Simulation summary

At the PBEsol+D3(BJ) level, Al6P5Sb (space group C2, No. 5) (remark: doubtful) shows a hole mass (harmonic mean over directions) of 0.317 m_e. At the MS0 level, Ge2Bi2Se5 (space group P-3m1, No. 164) shows a hole mass (harmonic mean over directions) of 0.219 m_e. According to r2SCAN, Hf3ZrNi4Ga2Sb2 (space group C2) has a hole mass (harmonic mean over directions) of 0.568 m_e and an energy of mixing from Zr2Ni2GaSb and Hf2Ni2GaSb in the I-42d structure of 0.503 meV/atom. At the r2SCAN level, Zn4Sn2SiGeN8 (space group Pm) shows a hole mass (harmonic mean over directions) of 0.525 m_e, a median energy of the optical transitions of 7.435 eV and an energy of mixing from Zn2SnGeN4 and Zn2SnSiN4 in the Pmn21 structure of 2.652 meV/atom. According to LDA, TlGaO2 (thallium gallium oxide) (space group Ima2, No. 46) has a hole mass (harmonic mean over directions) of 1.529 m_e. At the MS0 level, Mg2Zn3STe4 (space group R3m, No. 160) shows a hole mass (harmonic mean over directions) of 0.295 m_e. According to LAK, HfSe2 (space group Pca21) has a hole mass (harmonic mean over directions) of 0.312 m_e. According to r2SCAN+D3(BJ), diniobium pentoxide (space group P2_1/m, No. 11) has a hole mass (harmonic mean over directions) of 3.597 m_e. According to r2SCAN, CdMgZn4O6 (cadmium magnesium zinc oxide) (space group Cm, No. 8) has a hole mass (harmonic mean over directions) of 0.704 m_e and an energy of mixing from CdZn5O6 and CdMg5O6 in the Cm structure of -0.751 meV/atom. According to HLE16, Pb12S10TeSe (space group C2/m) (remark: doubtful) has a hole mass (harmonic mean over directions) of 0.242 m_e. According to optPBE-vdW, BaSrMg4Ti4O14 (space group Cm, No. 8) (remark: doubtful) has a hole mass (harmonic mean over directions) of 1.898 m_e. At the PBEsol level, InGa2AlS6 (space group C2/c) (remark: doubtful) shows a hole mass (harmonic mean over directions) of 0.443 m_e. According to SG4, BeCu2I4 (beryllium copper iodide) (space group I-42m, No. 121) has a hole mass (harmonic mean over directions) of 0.696 m_e. At the PBEsol level, Ba2CaCdTi2Se8 (space group Pm, No. 6) shows a hole mass (harmonic mean over directions) of 1.036 m_e. According to r2SCAN, LiAuP2 (lithium gold phosphide) (space group C2/m, No. 12) has a hole mass (harmonic mean over directions) of 0.291 m_e. According to r2SCAN+rVV10, orthorhombic silicon diphosphide (space group Pnma, No. 62) has a hole mass (harmonic mean over directions) of 0.752 m_e. According to PBEsol, SrCaTi2O6 (strontium calcium titanium oxide) (space group I-42m, No. 121) (remark: doubtful) has a hole mass (harmonic mean over directions) of 1.826 m_e. According to BEEF-vdW, Ba3Lu4O9 (space group R32) has a hole mass (harmonic mean over directions) of 0.998 m_e. At the PBEsol level, NaLi5O6 (space group R32) shows a hole mass (harmonic mean over directions) of 2.004 m_e and a highest zone-centre vibration of the computed cell of 814.4 cm⁻¹. At the PBEsol level, BaSrCa4P4 (space group C2/m) (remark: doubtful: it relaxed to a cell whose proportions differ from the given one's by over 8%) shows a hole mass (harmonic mean over directions) of 0.765 m_e, a shear modulus (Hill average) of 23.35 GPa, a Young's modulus (Hill average) of 59.32 GPa, a highest zone-centre vibration of the computed cell of 267.2 cm⁻¹, an energy of mixing from BaCa2P2 and SrCa2P2 in the P-3m1 structure of 5.112 meV/atom and a Poisson's ratio (Hill average) of 0.270. According to PBEsol+D3, Li8O2Br3Cl (space group Amm2, No. 38) has a hole mass (harmonic mean over directions) of 1.528 m_e and an energy of mixing from Li4OBr2 and Li4OCl2 in the I4/mmm structure of 3.912 meV/atom. At the PBEsol level, K2PdTe2 (potassium palladium telluride) (space group Immm, No. 71) (remark: doubtful) shows a hole mass (harmonic mean over directions) of 0.455 m_e. According to r2SCAN, La2Sc2N2O3 (space group Cm, No. 8) (remark: doubtful) has a hole mass (harmonic mean over directions) of 1.744 m_e. According to r2SCAN+D3(BJ), a sheet of Hf3TiS4Se4 (space group Pm) (1 layer) has a hole mass (harmonic mean over directions) of 0.202 m_e.